Simulation summary

Task: estimate the LAK on r2SCAN geometries result for an O atom (bonded to 2 Ga and 1 Zn; 2.81 Å from the defect) at an O vacancy holding one H (charge -1; as H on metal; the missing O was bonded to 1 Ga and 2 Zn; nearest metals Ga at 1.8 Å, Zn at 2.3 Å, Zn at 2.7 Å, In at 3.1 Å and Ga at 3.8 Å) in InGaZnO₄ (amorphous, low density, 4.75 g/cm³) (remark: such values missed their lab check; a learned potential made the glass; metals trap two of the electrons, and in HSE06 such forms are almost never as stable as charge +1).
Answer: electric quadrupole coupling constant C_Q of the O-17 nucleus 5.04 MHz